Calculated properties

PET-OMAD-S (machine-learned potential) predicts that Rb2AuH5 in I4mm, No. 107 has an atomic volume of 19.3 Å³/atom.

As measured, unstrained GeO2 (rutile, P42/mnm) has a highest zone-centre phonon of 870 cm⁻¹ (single crystal, B2g, Raman). r²SCAN+D3(BJ) gives rutile GeO2 (under uniaxial strain of +2% in the [110] direction, other dimensions fixed) (remark: without LO-TO splitting) a maximum zone-center phonon frequency (no LO-TO splitting) of 842 cm^-1.